We ran r2SCAN meta-GGA on ScHf7 (space group Immm) and found that its formation energy from the elements is 0.0 eV per atom.
When La3Pd4Zn7 (space group C2/m) is calculated with r2SCAN meta-GGA, the shear elastic modulus is 22.5 GPa, the Young modulus is 62.2 GPa, the Poisson ratio (ν) is 0.38, the crystal density is 8.06 g/cc, the modulus of hydrostatic compression is 88.2 GPa and the universal elastic anisotropy (A_U) is 0.68.